{"compound": "LiCuNi8Co8Ga6O32", "space_group": "P-4m2, no. 115", "method": "r2SCAN", "remark": "the magnetic order is undecided", "maximum local magnetic moment [μ_B]": 1.47, "spontaneous magnetization [T]": 0.26, "Fermi-level spin polarization magnitude [%]": 100, "energy advantage of parallel spin alignment over the best alternative arrangement [meV per magnetic atom]": 3}
{"compound": "Co3Zn2Ga3", "space_group": "C2/m, no. 12", "method": "r2SCAN+rVV10", "maximum local magnetic moment [μ_B]": 1.09, "spontaneous magnetization [T]": 0.00, "Fermi-level spin polarization magnitude [%]": 0.00, "energy advantage of parallel spin alignment over the best alternative arrangement [meV per magnetic atom]": -6}
{"compound": "Ta4Rh9Pt7", "space_group": "P4/mmm, no. 123", "method": "r2SCAN", "remark": "the magnetic order is undecided", "maximum local magnetic moment [μ_B]": 0.11, "spontaneous magnetization [T]": 0.02, "Fermi-level spin polarization magnitude [%]": 1, "energy advantage of parallel spin alignment over the best alternative arrangement [meV per magnetic atom]": 0.0}
{"compound": "Hf2MnCo5B2", "space_group": "P4/mbm, no. 127", "method": "r2SCAN", "remark": "the magnetic order is undecided", "maximum local magnetic moment [μ_B]": 3.50, "spontaneous magnetization [T]": 0.56, "Fermi-level spin polarization magnitude [%]": 56, "energy advantage of parallel spin alignment over the best alternative arrangement [meV per magnetic atom]": 3}
{"compound": "Lu3Ti2Pt3", "space_group": "P63/mcm, no. 193", "method": "r2SCAN", "maximum local magnetic moment [μ_B]": 0.69, "spontaneous magnetization [T]": 0.20, "Fermi-level spin polarization magnitude [%]": 4, "energy advantage of parallel spin alignment over the best alternative arrangement [meV per magnetic atom]": 18}
{"compound": "Fe4AlSb2", "space_group": "I4/mcm, no. 140", "method": "r2SCAN", "maximum local magnetic moment [μ_B]": 2.58, "spontaneous magnetization [T]": 1.00, "Fermi-level spin polarization magnitude [%]": 60, "energy advantage of parallel spin alignment over the best alternative arrangement [meV per magnetic atom]": 41}
{"compound": "magnesium ferrite", "space_group": "Cmcm, no. 63", "method": "r2SCAN", "maximum local magnetic moment [μ_B]": 3.77, "spontaneous magnetization [T]": 0.00, "energy advantage of parallel spin alignment over the best alternative arrangement [meV per magnetic atom]": -165, "expt.": "MgFe2O4 (spinel, Fd-3m): ordered moment 3.89 μB (for Fe, Fe3+ on tetrahedral A site, 14 mol% Mg on A sites, neutron diffraction), saturation magnetisation 0.14 T (293 K)"}
{"compound": "TcSb2", "space_group": "Pnnm", "method": "r2SCAN", "maximum local magnetic moment [μ_B]": 0.79, "spontaneous magnetization [T]": 0.17, "Fermi-level spin polarization magnitude [%]": 65, "energy advantage of parallel spin alignment over the best alternative arrangement [meV per magnetic atom]": 43}
{"compound": "HgMo3Te3", "space_group": "P63/m", "method": "r2SCAN", "maximum local magnetic moment [μ_B]": 0.04, "spontaneous magnetization [T]": 0.02, "Fermi-level spin polarization magnitude [%]": 13}
{"compound": "CoHPO3·H2O", "space_group": "Pnma, no. 62", "method": "r2SCAN+U+rVV10", "maximum local magnetic moment [μ_B]": 2.62, "spontaneous magnetization [T]": 0.00, "energy advantage of parallel spin alignment over the best alternative arrangement [meV per magnetic atom]": -4}
{"compound": "Mg13Co3O16", "space_group": "Pm-3m, no. 221", "method": "HSE06", "maximum local magnetic moment [μ_B]": 2.61, "spontaneous magnetization [T]": 0.00, "energy advantage of parallel spin alignment over the best alternative arrangement [meV per magnetic atom]": -32}
{"compound": "CmB6", "space_group": "Pm-3m, no. 221", "method": "r2SCAN", "maximum local magnetic moment [μ_B]": 6.70, "spontaneous magnetization [T]": 0.00, "Fermi-level spin polarization magnitude [%]": 0.00, "energy advantage of parallel spin alignment over the best alternative arrangement [meV per magnetic atom]": -24}